Simulation summary

| Formula | Space group | System | Theory | Average nearest-neighbour interatomic distance [Å] | z_max − z_min of the slab's atomic positions [Å] | Minimum nearest-neighbour distance [Å] |
|---|---|---|---|---|---|---|
| (1 0 0) Cd₅S₂Se₂Te surface | Imm2 | 8.6 Å film | PBEsol | 2.548 | 7.492 | 2.467 |